DFT results

Formula & Symmetry & System & Method & Remark & Defect formation energy [eV] \\
\hline
Nb14VSn & #123 & neutral vacancy on the Nb sublattice (v_Nb) (site 1 of 5), vs. pure elements, 32 atoms/cell & optB88-vdW & doubtful: it includes the strain energy of another functional's geometry & 2.20 \\
Ca2BiAs & #123 & neutral Bi self-interstitial (Bi_i), vs. pure elements, 32 atoms/cell & LDA & doubtful: it includes the strain energy of another functional's geometry & 1.27 \\
GeSi11 & #21 & neutral vacancy on the Si sublattice (V_Si) (site 3 of 5), in the germanium-rich limit, using a cell of 24 atoms & LAK & doubtful: it includes the strain energy of another functional's geometry & 4.10 \\
PdAu3 & Pmm2 & neutral Au vacancy (site 3 of 3), 32-atom cell, Pd-rich & PBEsol & - & 1.01 \\
Ca2RhZn3 & #166 & neutral vacancy on the Rh sublattice (V_Rh), vs. pure elements, 24 atoms/cell & r²SCAN-L & - & 1.99 \\
ScPbIO6 & #149 & neutral I self-interstitial (I_i), vs. pure elements, 27 atoms/cell & SevenNet-l3i5 (machine-learned potential) & - & 3.24 \\
YI3 & - & neutral vacancy on the I sublattice (V_I) (2-fold site) in a sheet, in the iodine-rich limit, using a cell of 32 atoms & PBEsol & - & 3.06 \\
HfZrC & #156 & neutral vacancy on the Zr sublattice (V_Zr), vs. pure elements, 27 atoms/cell & HSE06 & doubtful: it includes the strain energy of another functional's geometry & 4.93 \\
CeC3O6H3 & R3m & neutral H vacancy, 26-atom cell, from the pure elements & OFR2 & doubtful: it includes the strain energy of another functional's geometry & 1.94 \\
AsS2 & - & neutral vacancy on the S sublattice (V_S) (next to 2 As) in a sheet, in the sulfur-rich limit, using a cell of 30 atoms & PBEsol & - & 1.02 \\
Nb2MoAl3N6 & #156 & neutral H in an interstitial position (H_i), vs. pure elements, 48 atoms/cell & MACE-MPA-0 (machine-learned potential) & - & -0.17 \\
ordered Mg0.5Zn0.5Se & #8 & neutral vacancy on the Se sublattice (V_Se) (next to 4 Zn), biaxially strained by +0.8% in the (10-10) plane ({211} in cubic notation), cell of 32 atoms, elemental reference states & PET-OMat-S (machine-learned potential) & - & 3.33 \\
Ca5P3H & P63/mcm & neutral Ca vacancy (5-fold site), 36-atom cell, from the pure elements & r²SCAN+D3(BJ) & - & 4.20 \\
Mn3AlB4 & #47 & neutral Al-on-B antisite (Al_B) (3-fold site), vs. pure elements, 32 atoms/cell & PET-OMat-S (machine-learned potential) & - & 4.02 \\
CsHPtF6 & #5 & neutral vacancy on the F sublattice (V_F) (site 3 of 3), vs. pure elements, 36 atoms/cell & HSE06 & doubtful: it includes the strain energy of another functional's geometry & 2.27 \\
BaGaGeH & #156 & neutral Ge self-interstitial (Ge_i), vs. pure elements, 36 atoms/cell & r2SCAN & - & 3.95 \\
InAl5P6 & C222 & neutral Al vacancy (site 3 of 3), 24-atom cell, from the pure elements & LDA & doubtful: it includes the strain energy of another functional's geometry & 5.16 \\
ordered Sn0.1Si0.4Ge0.5 & #160 & neutral Li in an interstitial position (Li_i), vs. pure elements, 30 atoms/cell & SevenNet-l3i5 (machine-learned potential) & - & -0.06 \\
Mg2MnGaN4 & Pmn21 & neutral Ga-on-Mn antisite, 32-atom cell, from the pure elements & PBEsol & - & 0.47 \\
TaW2Mo & #71 & neutral W-on-Ta antisite (W_Ta), vs. pure elements, 36 atoms/cell & PBEsol & - & 0.34 \\
AgSn2GeAs4 & #121 & neutral Ge-on-Sn antisite (Ge_Sn), vs. pure elements, 32 atoms/cell & r²SCAN+rVV10 & doubtful: it includes the strain energy of another functional's geometry & 0.25 \\
Co3NiSi8 & #12 & neutral vacancy on the Si sublattice (V_Si) (site 4 of 4), vs. pure elements, 36 atoms/cell & LDA & doubtful: it includes the strain energy of another functional's geometry & 2.40 \\
KMnSbI6 & #149 & neutral vacancy on the I sublattice (V_I), vs. pure elements, 27 atoms/cell & r2SCAN & doubtful: it includes the strain energy of another functional's geometry & 1.96 \\
Nb2W2S7Te & #156 & neutral O in an interstitial position (O_i), vs. pure elements, 36 atoms/cell & r²SCAN+D3(BJ) & doubtful: the cells may differ in a second way, such as a distortion that only some of them made, so their differences needn't come from the stated change & -2.54 \\